Crystal & Symmetry & System & Functional & Remark & Result \\
\hline
cesium copper gallium chloride (Cs$_{2}$CuGaCl$_{6}$) & Fm-3m, No. 225 & - & PBE & doubtful & density of states N(E) averaged over approximately E$_{F}$ ± 0.2 eV 0.135 states/eV per atom \\
barium strontium chloride (BaSr$_{2}$Cl$_{6}$) & P-6, No. 174 & -3% biaxial strain in the (0001) plane & PET-OMat-S (machine-learned potential) & - & mean atomic volume 26.6 Å^3/atom \\
Hf2 S5 Se1 Zr1 & P3m1, No. 156 & +1.5% biaxial strain in the (0001) plane, other dimensions held & LDA & - & computed energy band gap 0.61 eV \\
Ir-Cu-Al compound IrCuAl$_{4}$ & Cmmm, No. 65 & - & PBEsol & - & density of states N(E) averaged over approximately E$_{F}$ ± 0.2 eV 0.374 states/eV per atom \\